- Ge(100)-(2×1), with one Br on each dimer atom, etch step (*Ge)2(*GeBr)GeBr + Br2(g) → (*Ge)(*GeBr)GeBr2 + *GeBr (Br2 breaking the Ge-Ge back bond), 1.28 nm² cell: HSE06-D3(BJ)//r²SCAN+rVV10 (remark: its k-points omit Γ, so the gap may be too wide) calculated electronic band gap of the thin slab prior to the step, with surface states included 1.64 eV, highest occupied level of the slab relative to the vacuum level before reaction -6.30 eV, position of the slab's lowest empty level prior to reaction, with the vacuum level set to zero -4.66 eV, calculated gap between the highest occupied and lowest unoccupied levels of the thin slab, surface states included, after the step and loss of any gaseous product 1.51 eV, position of the slab's highest occupied electronic level after the step and loss of any gaseous product (vacuum level set to zero) -6.34 eV, slab LUMO energy vs. vacuum after reaction, with any gas-phase product removed -4.83 eV
- α-cristobalite SiO2(101) with a single-silanol surface concentration of 4.9 × 10¹⁴ cm⁻², reaction O-SiH2(NEt2)* + H2 → O-SiH3* + HNEt2 (co-reactant's ligand exchange; following O-H* + SiH2(NEt2)2 → O-SiH2(NEt2)* + HNEt2; the grafted Si is bonded to one O of the surface), 1.63 nm² cell: r²SCAN+rVV10 calculated thin-slab band gap with surface states for the starting surface 5.19 eV, calculated E_gap (thin slab, incl. surface states, TS) 4.17 eV, calculated E_gap (thin slab, incl. surface states, after reaction, any gas product removed) 6.60 eV
- (2×1) Si0.5Ge0.5(100) with one hydrogen atom chemisorbed on each atom of the surface dimers, etch step (*Ge)(*Si)Ge(OH)2 + H2O(g) + H2O(g) → (*Si)Ge(OH)3 + *GeH + H2O(g) (H2O breaking the Ge-Ge back bond, with a second H2O as the proton's relay; once the site has reacted with 1 H2O), at the Ge that starts bonded to O at 1.79, O at 1.80, Si at 2.40 and Ge at 2.44 Å, whose 2.44 Å bond breaks, 1.22 nm² cell: HSE06-D3(BJ)//r²SCAN+rVV10 (remark: its k-points omit Γ, so the gap may be too wide; one random arrangement of the alloy) calculated electronic band gap of the thin slab prior to the step, with surface states included 2.09 eV, highest occupied level of the slab relative to the vacuum level before reaction -5.29 eV, position of the slab's lowest empty level prior to reaction, with the vacuum level set to zero -3.20 eV, calculated electronic gap of the thin slab model at the TS geometry, counting surface states 1.95 eV, calculated gap between the highest occupied and lowest unoccupied levels of the thin slab, surface states included, after the step and loss of any gaseous product 2.22 eV, position of the slab's highest occupied electronic level after the step and loss of any gaseous product (vacuum level set to zero) -5.25 eV
- Si(110) with a monolayer of H (one on each outermost Si atom), etch step (*Si)(*SiH)Si(OH)2 + HF(g) → (*Si)SiF(OH)2 + *SiH2 (HF breaking the Si-Si chain bond; once the site has reacted with 1 H2O), 1.25 nm² cell: HSE06-D3(BJ)//r²SCAN+rVV10 (remark: its k-points omit Γ, so the gap may be too wide) calculated electronic band gap of the thin slab prior to the step, with surface states included 2.48 eV, highest occupied level of the slab relative to the vacuum level before reaction -5.43 eV, position of the slab's lowest empty level prior to reaction, with the vacuum level set to zero -2.95 eV, calculated electronic gap of the thin slab model at the TS geometry, counting surface states 2.43 eV, calculated HOMO–LUMO gap of the thin slab with the reaction products adsorbed, including surface states 2.47 eV
- hexagonal (wurtzite) ZnO(0001), hydroxylated with 5.6 bridging OH per nm², reaction O-H* + SiCl4 → O-SiCl3* + HCl (first ligand exchange), 1.08 nm² cell: HSE06-D3(BJ)//r²SCAN+rVV10 (remark: other bonds change too; the polar slab has an unscreened field) calculated E_gap (thin slab, incl. surface states, after reaction, any gas product removed) 2.90 eV, ε_HOMO of the product slab relative to the vacuum level after removal of any volatile product -6.02 eV, energy of the slab's lowest unoccupied state relative to the vacuum level after reaction and removal of any gas-phase product -3.12 eV
- TiO2(101) (anatase), bare, reaction SiCl4 → SiCl3* + Cl* (dissociative adsorption), 1.16 nm² cell: HSE06-D3(BJ)//r²SCAN+rVV10 calculated thin-slab band gap with surface states for the starting surface 4.04 eV, highest occupied level of the slab relative to the vacuum level before the reaction -8.58 eV, slab ε_LUMO referenced to the vacuum level (before reaction) -4.54 eV, calculated E_gap (thin slab, incl. surface states, TS) 3.96 eV, calculated HOMO–LUMO gap of the thin slab with adsorbed reaction products (including surface states) 3.46 eV